r2SCAN predicts that the neutral Ru vacancy (next to 4 Al, 3 Ta and 1 Ti) in Ti₂TaRu₆Al₃ (space group P-3m1, no. 164) (36-atom cell) has an average DOS within approximately ±0.4 eV of the Fermi level of 0.605 states/eV per atom.